Simulation summary

Crystal, Symmetry, Case, Functional, Remark, Result
MnGe2, I4/mcm, "(101) surface, 13.2 Å film", PBEsol+DMFT, -, largest lasting moment of a d shell in the paramagnet 2.986 μB; largest instantaneous moment of a d shell 3.248 μB
AgS₂, "Fmmm, orthorhombic", "2D sheet, 3-layer-thick film", r2SCAN+rVV10, -, work function 5.51 eV
VWGe₄(110) surface, "C2/m, monoclinic", film thickness 9.1 Å, LDA, -, density of states within about 0.2 eV of the Fermi level 0.614 states/eV per atom
NbPtSi(001) surface, "Pnma, orthorhombic", film thickness 14.7 Å, HSE12, doubtful: it includes the strain energy of another functional's geometry, surface energy 2.53 J/m²
Ta2MoZn, P4/mmm, "Ga substituting for Zn, 1 in 8", SG4, -, density of states within about 0.4 eV of the Fermi level 0.482 states/eV per atom
RuNiGaAl, "Pmmm, orthorhombic", "tin incorporated on the aluminum sublattice, dopant: Sn, 12.5%", r2SCAN, -, lattice constant a 3.039 Å; lattice constant b 4.117 Å; lattice constant c 4.109 Å; mean distance from the doped site to its 8 nearest neighbours 2.602 Å; change in volume per atom 1.899 %
AlBiO₄, "Cmmm, orthorhombic", -, PBEsol+D3(BJ), "doubtful: the k-points may have missed a band edge, or a crossing of bands", computed gap between filled and empty levels 0.136 eV
Ca2Zn4Ga3Al, C222, "Pb substituting for Ga (5-fold site), 1 in 9", r2SCAN+rVV10, -, substitution energy 0.56 eV